Calculated properties

1. Sc3Co2Ga in P4/mmm, no spin: r2SCAN DOS near EF (about ±0.4 eV) 0.569 states/eV per atom
2. Zr4Pt4SiGe3 in Pm: HSE06 formation energy -1.22 eV atom⁻¹